formula, symmetry, case, theory, remark, result
clean NiAl(110) surface, -, "ordered monolayer of the carboxylic acid C11H5F17O2 (R-COOH → RCOO* + ½ H2, R = 1H,1H,2H,2H-perfluorodecyl), 3.46 molecules per square nanometre, with 2 in the computational cell", optB88-vdW on rev-vdW-DF2 geometries, not checked against measurements; noisy by about 0.05 eV, bare-substrate work function 4.90 eV
Ga-Zn-O in the amorphous phase (Ga:Zn at. ratio 2:1), -, "O atom (neighbours Ga at 1.85 Å (which has 4 O), Ga at 1.91 Å (5 O), Ga at 2.00 Å (4 O); 2.62 Å from the defect) at interstitial H (charge -1; as H on metal; nearest metals Ga at 1.6 Å, Ga at 2.5 Å, Ga at 2.9 Å, Ga at 3.0 Å and Ga at 3.2 Å)", HSE06 ΔSCF on r2SCAN geometries, "not checked against measurements; a learned potential made the glass; usually not the lowest form at this charge; without the cell's charged background, about 0.2 eV higher per unit of positive charge", oxygen 1s core-level binding energy minus its mean value in the film without defects -0.04 eV
Ga-Zn-O in the amorphous phase (Ga:Zn at. ratio 1:5), -, "Ga atom (bonded to 4 O at 1.82 to 1.91 Å), pristine, quenched model 5", LAK on r2SCAN geometries, such values missed their lab check; a learned potential made the glass, ⁷¹Ga quadrupolar coupling constant C_Q -16.5 MHz
monoclinic ZrO2, P21/c, "Zn on Zr's site, net spin 2 μB at charge +2 and 1 μB at charge +1", HISS, the same atoms are lower as another defect; one charge is never the lowest (negative U); such values missed their lab check, "vertical luminescence energy for conduction-band electron capture, initial defect charge +2 3.36 eV"